Simulation summary

Calculations on the (11-20) surface of LaCo2Ge in R-3m (4.0 Å film) with DFT (LDA) yield a surface energy of 1.7 J/m².

Calculations on the α-chromium (111) surface (9.9 Å thick) with DFT (PBE) (remark: doubtful) yield a surface energy of 3.4 J/m². In the lab, Cr (bcc, Im-3m) shows a mean surface energy of 2.32 J/m² (value for 0 K).